DFT results

optB88-vdW//rev-vdW-DF2 gives the reaction Ru(chd)(CO)3* + O* → Ru(cyclo[CH2CHCHCHCHCH])(CO)3* + OH* on Ru(10-15) precovered with 5.9 O per nm² (1.69 nm² cell, chd: 1,3-cyclohexadiene) (remark: the same calculation in rev-vdW-DF2 missed its lab check on clean surfaces' barriers; the layer rearranges into a higher form than its reference, and a lower one may exist; the search may have missed a lower arrangement of the layer; it binds differently on the clean surface; the clean surface's cell may differ in width) a change in apparent activation energy relative to the clean surface, both measured from the gas phase of 2.00 eV. r²SCAN with a full core hole predicts that an O atom (neighbours Ga at 1.87 Å (which has 4 O), Ga at 1.94 Å (4 O), Zn at 2.06 Å (3 O), Zn at 2.07 Å (5 O); 3.0 Å from the defect) at an O vacancy (charge 0; the missing O was bonded to 2 Ga and 1 Zn; nearest metals Zn at 1.3 Å, Ga at 1.6 Å, Ga at 2.8 Å, Ga at 3.2 Å and Ga at 3.5 Å) in gallium zinc oxide (amorphous, 2 Ga per 1 Zn) (remark: such values missed their lab check; a learned potential made the glass; includes a lasting rearrangement of the glass) has an O K-edge XANES onset shift (same atom, with defect minus without) of 0.56 eV and a ΔE_centroid (O K-edge XAS, relative to the same atom without the defect) of 0.05 eV. optB88-vdW//rev-vdW-DF2 predicts that adsorbed CH3CH(CH3)NCH2 on Al-terminated NiAl(100) (remark: the same calculation in rev-vdW-DF2 missed its lab check on binding energies) has an adsorption free energy in the harmonic approximation at 200 °C and 10 Pa of -1.46 eV, an adsorption free energy in the harmonic approximation at 300 °C and 10 Pa of -1.18 eV and an adsorption free energy in the harmonic approximation at 400 °C and 10 Pa of -0.90 eV. DD-PBE0 on HSE06 geometries gives technetium incorporated on the zirconium sublattice (Tc_Zr) in m-ZrO2 (charge +1, spin 1, about C1 symmetry, nucleus: O with 1 Tc at 1.92 Å and 2 Zr at 2.16 to 2.23 Å, 1.92 Å from the atom with the most spin) a ¹⁷O isotropic hyperfine coupling constant of -4.61 MHz, a ¹⁷O anisotropic HFCC A_aniso (A∥ = A_iso + 2A_aniso) of -5.41 MHz, a ¹⁷O quadrupolar coupling constant CQ of -4.13 MHz and a spin density integrated over the atom's Voronoi cell of 0.083 electrons. harmonic transition-state theory on optB88-vdW//rev-vdW-DF2 gives the reaction Ir(cod)(Cp)* → Ir(cyclo[CCHCHCHCH])(cod)* + H* on Ir(211) precovered with 7.7 NH per nm² (1.82 nm² cell, cod: 1,5-cyclooctadiene) (remark: the same calculation in rev-vdW-DF2 missed its lab check on clean surfaces' barriers; an adsorbate's ring lies on the surface, and has nearly left its metal; may be too fast, as any rise to the separated fragments isn't counted) a log10(k1/s⁻¹), forward step, T = 200 °C of 6.7, a log10(k1/s⁻¹), forward step, T = 300 °C of 7.9 and a log10(k1/s⁻¹), forward step, T = 400 °C of 8.8. LAK on r²SCAN geometries predicts that an O atom (bonded to 1 In and 3 Zn; 3.53 Å from the defect) at an O vacancy (charge +2; the missing O was bonded to 2 In and 1 Zn; nearest metals In at 2.4 Å, Zn at 2.6 Å, In at 2.8 Å, In at 3.0 Å and In at 3.1 Å) in indium zinc oxide (amorphous, 2 In per 1 Zn) (remark: such values missed their lab check; a learned potential made the glass) has a ¹⁷O QCC (C_Q) of -1.28 MHz. RPBE gives Mn at the Mo(110)/TiN(001) coincidence interface (one solute atom per 0.84 nm², matched at 12:10 surface cells, rotated by 26.2°, TiN strained by -1.9% and -4.1%) (remark: not checked against measurements; an idealized interface, with no sites tried inside the TiN) an energy change on moving the solute from a substitutional site in bulk Mo to the most stable segregation site of -0.42 eV. rev-vdW-DF2 predicts that the reaction Ti(N(CH3)2)3(Cp)* → Ti(N(CH3)2)2(Cp)* + N(CH3)2* on Si-terminated C54-TiSi2(111) precovered with 8.8 Si per nm² (1.82 nm² cell) (remark: this method missed its lab check on clean surfaces' barriers; the surface itself rearranges; the search may have missed a lower arrangement of the layer) has an intrinsic activation energy of the surface step, from the adsorbed reactant of 0.58 eV, an apparent activation barrier, referenced to the gas-phase reactant of -0.90 eV and a change in apparent activation energy relative to the clean surface, both measured from the gas phase of -0.40 eV. HSE06 hybrid DFT gives the O-site Cl dopant in a-InGaZnO4 (at an O site originally bonded to Zn at 1.91 Å, In at 2.16 Å, In at 2.16 Å, In at 2.29 Å, Fermi level at the conduction band minimum, against ½Cl2 and ½O2) (remark: a learned potential made the glass; not checked against measurements; one site in one model) an E_form, charge state +1 of 2.43 eV. r²SCAN+rVV10 gives rock salt Al0.67Sc0.33N with Si on 2.08% of the cation sites and C on 2.08% of the anion sites (stress-free, one quasi-random Al31Sc16SiCN47 cell) an effective CN of N of 5.8, a mean bond length around N of 2.093 Å, an effective CN of C of 5.6 and a mean bond length around C of 2.074 Å. LAK on r²SCAN geometries gives an O atom (bonded to 4 Ga; 3.78 Å from the defect) at an O vacancy with one H 2.4 Å away (charge -1; as H on metal; the missing O was bonded to 3 Ga; the metals nearest to the vacant site are Ga at 1.5 Å, Ga at 1.7 Å, Ga at 2.1 Å, Ga at 3.1 Å and Zn at 3.4 Å) in amorphous Ga-Zn oxide (Ga:Zn = 5:1) (remark: such values missed their lab check; a learned potential made the glass; metals trap two of the electrons) a ¹⁷O QCC (C_Q) of -1.45 MHz. HSE06 on r²SCAN+rVV10 geometries gives a (110)-stacked superlattice of MgO and ZnO, both in the sodium chloride structure (2 and 1 cation planes in turn, stress-free) (remark: not checked against measurements) a ΔE vs. 0.667 rocksalt MgO + 0.333 wurtzite ZnO of 80.7 meV per formula unit. HSE06 on r²SCAN geometries gives an O atom (bonded to 1 In and 3 Zn; 2.51 Å from the defect) at an O vacancy holding one H (charge -1; as H on metal; the missing O was bonded to 1 In and 2 Zn; nearest metals Zn at 1.2 Å, In at 1.8 Å, Zn at 2.0 Å, Zn at 3.2 Å and Zn at 3.3 Å) in amorphous In-Ga-Zn-O (In:Ga:Zn = 2:1:3) (remark: such values missed their lab check; a learned potential made the glass; it may ionize in a larger cell; metals trap two of the electrons, and in HSE06 such forms are almost never as stable as charge +1) a ¹⁷O QCC (C_Q) of 3.41 MHz. HSE06 hybrid DFT predicts that a silicon–aluminum defect pair (Si_Hf–Al_Zr) in ordered Hf0.5Zr0.5O2 [Pc] (polar orthorhombic phase, Hf and Zr in alternate (001) planes, charge 0, spin 1/2, about C1 symmetry, nucleus: Si with 6 O at 1.74 to 1.86 Å, part of the defect, 1.79 Å from the atom with the most spin) (remark: a lower, rearranged state exists; the isotropic part lacks core polarization) has a ²⁹Si A-tensor principal component of least magnitude of 30.2 MHz, an intermediate-magnitude principal value of the ²⁹Si hyperfine tensor of 31.6 MHz and a ²⁹Si A-tensor eigenvalue of greatest magnitude of 32.2 MHz. DD-r²SCAN gives a magnesium–magnesium defect pair (Mg_Si–Mg_Si) in 4H-SiC [P6_3mc] (on the hexagonal site of Si and the quasi-cubic site of Si, net spin 2 μB at charge 0 and 3 μB at charge -1, in a metastable form at charge 0) (remark: may be a broken-symmetry spin state; the spin is unsure; such values missed their lab check) a vertical photoluminescence energy for electron capture at charge 0 of 2.47 eV, a vertical electron photoionization energy of the defect in charge state -1 of 3.08 eV, a vertical emission energy for radiative hole capture at charge state -1 of 0.42 eV and an E_opt (vertical), hole photoionization to the valence band from charge 0 of 1.03 eV. rev-vdW-DF2//r²SCAN+rVV10 predicts that the reaction O-W(NtBu)2(NMe2)* + OH → O-W(NtBu)2(OH)* + NMe2 (ligand's substitution by a radical; following O-H* + W(NtBu)2(NMe2)2 → O-W(NtBu)2(NMe2)* + HNMe2; the grafted W is bonded to one O of the surface) on α-cristobalite SiO2(101) with 4.9 single silanols per nm² (1.63 nm² cell) (remark: not checked against measurements; depends on whether the radical takes a hydrogen bond) has a saddle-point energy relative to the separated reactants of -1.43 eV and a reverse barrier height with respect to the products in their adsorbed state of 0.34 eV.